wurtzite cadmium telluride, (10-10) facet, 15.8-Å-thick slab | LDA | ionization potential: 5.45 eV [measured: CdTe (F-43m): ionisation energy 5.9 eV (photoemission threshold)]
ordered ZnSe0.2Te0.8 [I-4], (100) facet, 4.7-Å-thick slab | GGA-PBEsol | ionization potential: 5.53 eV
GeSb2Te4 (GST124) [R3m], 2D form, 1 ML | HSEsol (remark: doubtful) | ionization potential: 4.87 eV
Ga2PAs [P3m1], (11-20) surface, 3.9 Å film | HSE06@PBE | ionization potential: 6.07 eV
ordered Ga0.75Al0.25As [Cm], (010) facet, 4.1-Å-thick slab | AM05 | ionization potential: 5.22 eV
GeSi4C [P3m1], (11-20) facet, 3.6-Å-thick slab | GGA-PBEsol | ionization potential: 4.98 eV
thortveitite-type magnesium pyroarsenate [C2/m], (110) facet, 15.3-Å-thick slab | GGA-PBEsol (remark: doubtful: the cells may differ in a second way, such as a distortion that only some of them made, so their differences needn't come from the stated change) | ionization potential: 7.62 eV
WMoSe4 [Pmma], sheet, 1 layer | LDA | ionization potential: 5.56 eV
SnPb3Se2Te2 [C2/m], (100) facet, 7.2-Å-thick slab | GGA-PBE | ionization potential: 3.96 eV
O3-sodium cobalt oxide, (11-20) facet, 8.7-Å-thick slab | r²SCAN | ionization potential: 3.59 eV
Cu2ClBr [Pmc21], (010) surface, 19.8 Å film | GGA-PBEsol | ionization potential: 5.06 eV
alpha-Ga2O3 [R-3c], (0001) surface, 9.0 Å film | rev-vdW-DF2 | ionization potential: 6.96 eV
Si2GeSn [R3m], (11-20) surface, 6.1 Å film, hydrogen-capped | GGA-PBE | ionization potential: 4.73 eV
NaBiS2 (sodium bismuth sulfide) [R-3m], (11-20) facet, 8.1-Å-thick slab | HSE06 | ionization potential: 5.34 eV
ordered Ge0.5Si0.5O2 [Cmmm], (100) facet, 15.3-Å-thick slab | GGA-PBE | ionization potential: 7.93 eV
Pb2MgSeTe2 [I4mm], (110) facet, 12.6-Å-thick slab | GGA-PBE | ionization potential: 4.49 eV
BAs (boron arsenide) [P63/mmc], 2D form, 1 ML | r2SCAN+rVV10 | ionization potential: 5.09 eV
Ga2Al2P3Cl3 [C2], (100) facet, 20.5-Å-thick slab | vdW-DF-C09 | ionization potential: 5.50 eV
Sn2Sb2Se5 [Cm], (010) surface, 8.9 Å film | r²SCAN | ionization potential: 4.78 eV
ScInAlN3 [Imm2], (010) facet, 4.5-Å-thick slab | WC | ionization potential: 4.42 eV
ordered PbTe0.25S0.25Se0.5 [P4mm], (110) facet, 12.3-Å-thick slab | GGA-PBE | ionization potential: 4.39 eV
CdAs, (010) film, about 8 Å thick, with Bi for the outermost As | r²SCAN | ionization potential: 4.22 eV
ZrMo2O8 (zirconium molybdate) [P-3m1], 2D form, 2L | PBE+D3(BJ) | ionization potential: 8.82 eV
In2AlP3 [P3m1], (11-20) facet, 4.1-Å-thick slab | PBEsol+D3 | ionization potential: 5.60 eV
TiGeO4 [Cmmm], (010) facet, 6.5-Å-thick slab | GGA-PBE | ionization potential: 7.83 eV
ordered Ga0.2Al0.8Sb [Imm2], (100) facet, 4.4-Å-thick slab | GGA-PBEsol | ionization potential: 5.09 eV
ordered Hf0.5Ti0.5C [R-3m], (10-10) facet, 3.6-Å-thick slab | GGA-PBEsol | ionization potential: 3.89 eV
SrCa2F6, (110) film, about 10 Å thick ({111} on the underlying cubic axes) | PBE0@PBE | ionization potential: 10.08 eV
BN (boron nitride) [P-6m2], 2D form, 2L | HSE06@PBE (remark: doubtful) | ionization potential: 6.68 eV
GaSe (gallium selenide), 2D form | r²SCAN | ionization potential: 6.04 eV
wurtzite silicon carbide, (10-10) facet, H-terminated 10.7 Å slab | GGA-PBE | ionization potential: 4.94 eV
ordered Sn0.5Si0.5O2 [P-421m], (100) facet, 9.1-Å-thick slab | LAK | ionization potential: 7.76 eV